First-principles data

GGA-PBEsol predicts that orthorhombic Rh3NiGa2 (space group Cmmm) has a bulk modulus of 224 GPa.
GGA-PBEsol gives tetragonal Mg3Pd2Cu (space group P4/mmm) a bulk modulus of 94 GPa.
HSE predicts that tetragonal MoPb2 (space group I4/mcm) has a bulk modulus of 111 GPa.
PET-MAD-S 1.6 (machine-learned potential) gives rhombohedral ordered Cd0.5Zn0.5Al2O4 (space group R3m) a bulk modulus of 191 GPa.
HSE predicts that cubic nickel diantimonide (space group Fm-3m) has a bulk modulus of 95 GPa.
PET-MAD-S 1.6 (machine-learned potential) gives cubic NaLiAgAs (space group F-43m) a bulk modulus of 46 GPa.
PET-OMat-S (machine-learned potential) gives monoclinic SnGeSi4 (space group Cm) a bulk modulus of 71 GPa.
GGA-PBEsol predicts that orthorhombic TiCrRu5Ir (space group Amm2) has a bulk modulus of 299 GPa.
PET-OMat-S (machine-learned potential) gives tetragonal MoNi3Al2 (space group P4/mmm) a bulk modulus of 179 GPa.
MACE-MPA-0+D3(BJ) (machine-learned potential) gives monoclinic CsRbCdZn2O4 (space group Cm) a bulk modulus of 48 GPa.
GGA-PBEsol gives YTiPO (space group P4/nmm) a bulk modulus of 99 GPa.
GGA-PBEsol gives orthorhombic TiCuAl (space group Imma) a bulk modulus of 135 GPa.
GGA-PBEsol gives HfTa3In8 (space group I4/mmm) a bulk modulus of 102 GPa.
GGA-PBEsol gives trigonal Sc3Sb2Te (space group P-3m1) a bulk modulus of 70 GPa.
GGA-PBEsol predicts that rock salt strontium monoselenide has a bulk modulus of 45 GPa. Experimentally, it has a bulk modulus of 43 GPa (rock-salt).
GGA-PBEsol predicts that tetragonal InGa5Sb6 (space group P-4m2) has a bulk modulus of 49 GPa.
MACE-MPA-0 (machine-learned potential) predicts that rhombohedral In5NP3As (space group R3m) has a bulk modulus of 69 GPa.
GGA-PBEsol gives tetragonal ZnTl2Se4 (space group I-4) a bulk modulus of 31 GPa.
PET-OMat-S (machine-learned potential) predicts that monoclinic Rb2TlInTe2 (space group Pm) has a bulk modulus of 11 GPa.
GGA-PBEsol gives PtNiAl2 (space group Cm) a bulk modulus of 176 GPa.
GGA-PBEsol predicts that trigonal RbIrS2 (space group P-3m1) has a bulk modulus of 78 GPa.
MACE-MPA-0 (machine-learned potential) gives tetragonal ordered AgCl0.75Br0.25 (space group I-42m) a bulk modulus of 31 GPa.
GGA-PBEsol predicts that TaPt2Ni (space group I4/mmm) has a bulk modulus of 282 GPa.
SevenNet-0 (machine-learned potential) predicts that orthorhombic ordered Ga0.75Al0.25P0.5Sb0.5 (space group Cmm2) has a bulk modulus of 56 GPa.